{"formula": "trigonal Mg2ScAlS5", "sg": "No. 164", "xc": "r2SCAN", "D_calc [g/cc]": 2.57, "decomposition energy (negative if stable) [meV/atom]": 38, "E_coh per atom [eV atom⁻¹]": 4.55}